[r²SCAN molecular dynamics] initially bare Ge(100), with buckled dimers (p(2×2)), then modified (added Cl: 12.5 per nm²), recoil ejection of Cl from the surface, kick along the outward normal to the Cl atom, which has 1 Cl-Ge bond to the surface and is outermost, 1.28 nm² cell at 0 K, one trajectory after a recoil of 4.793 eV: attractive force drawing Cl back to the surface after 10.25 fs = 2.05 eV/Å, attractive force drawing Cl back to the surface after 22.34 fs = 2.12 eV/Å, attractive force drawing Cl back to the surface after 36.59 fs = 1.73 eV/Å, attractive force drawing Cl back to the surface after 53.71 fs = 1.04 eV/Å, attractive force drawing Cl back to the surface after 73.73 fs = 0.58 eV/Å, attractive force drawing Cl back to the surface after 100.05 fs = 0.21 eV/Å